{"formula": "Hf3ZrO8", "sg": "I-42m", "xc": "DFT-PBEsol", "cell parameter a [angstrom]": 5.036, "c-axis length [angstrom]": 10.29, "density [g/cm3]": 9.610, "average nearest-neighbour interatomic distance [angstrom]": 2.059, "d_min(O–first shell) [angstrom]": 2.054, "longest O–neighbour distance in the first coordination sphere [angstrom]": 2.582}
{"formula": "L10 GaTi", "sg": "P4/mmm", "case": "at 3 GPa", "xc": "DFT-PBE", "cell parameter a [angstrom]": 2.792, "c-axis length [angstrom]": 3.940, "density [g/cm3]": 6.358, "average nearest-neighbour interatomic distance [angstrom]": 2.789, "mean distance between the titanium site and the 12 closest atoms [angstrom]": 2.790}